Computed values

AM05 gives a Zr_Ti center (site 1 of 2) in hexagonal BiN2STi4 [P-6m2] (sublattice concentration 1/16) a DOS within ~0.4 eV of EF of 0.533 states/eV per atom.
vdW-DF-cx predicts that orthorhombic C2V3 [Cmcm] has a DOS within ~0.4 eV of EF of 0.510 states/eV per atom.
GGA-PBEsol gives a substitutional vanadium impurity at the Mo site in trigonal MoTa3W2 [P3m1] (sublattice concentration 1/6) a DOS within ~0.4 eV of EF of 0.768 states/eV per atom.
r2SCAN+rVV10 predicts that a Ni_Ir center in rhombohedral Al2IrLa [R3m] (sublattice concentration 1/16) has a DOS within ~0.4 eV of EF of 0.642 states/eV per atom.
r²SCAN gives tetragonal Ag2BaInMg [I-4m2] a DOS within ~0.4 eV of EF of 0.551 states/eV per atom.
r²SCAN gives rhombohedral AlCa4Sc4Zn15 [R3m] (remark: doubtful: the average over energy may be far from the value at the Fermi level itself, and can even change the other way) a DOS within ~0.4 eV of EF of 0.485 states/eV per atom.
r²SCAN gives monoclinic Ni4Ru2Si10VW [C2] a DOS within ~0.4 eV of EF of 0.267 states/eV per atom and an E_mix (ref. WRuNi2Si5 and VRuNi2Si5, both Imm2) of -5.892 meV per atom.
MS2 predicts that a neutral Ni_Pd center in cubic NiPdSnTi [F-43m] (32-atom supercell) has a DOS within ~0.4 eV of EF of 0.597 states/eV per atom.
r²SCAN predicts that a Si_Ga center in hexagonal CuGa2Hf6 [P-62m] (sublattice concentration 1/6) has a DOS within ~0.4 eV of EF of 0.819 states/eV per atom.
HISS predicts that trigonal Hf5S3Se5Te2 [P3m1] has a DOS within ~0.4 eV of EF of 0.115 states/eV per atom.
r2SCAN+rVV10 gives a Cu_Co center (next to 4 Co, 2 Ir and 6 Ni) in orthorhombic Co6IrNi5 [Cmmm] (sublattice concentration 1/18) a DOS within ~0.4 eV of EF of 0.859 states/eV per atom, a spin polarisation in the vicinity of the Fermi level of -63.33 %, a total magnetic moment per cell of 45.75 μ_B and a maximum local spin moment of 2.039 μ_B.
r2SCAN+SOC predicts that a Sr_Ba center (9-fold site) in hexagonal Al5Ba5P [P-6m2] (sublattice concentration 1/15) has a DOS within ~0.4 eV of EF of 0.356 states/eV per atom.